Simulation summary

Formula  Space group  Theory  Result
Ca2LaRh2  Immm  r²SCAN  reflectance (450 nm) 53 %; reflectance (550 nm) 54 %; reflectance (633 nm) 48 %; reflectance (650 nm) 48 %
Mn4FeGe  Cmmm  r²SCAN  net magnetic moment 0.00 μB per atom